Calculated properties

When Be₃SiPS₂Cl₃ [Pna2₁] is calculated with r2SCAN+rVV10, the formation energy is -1.19 eV/atom.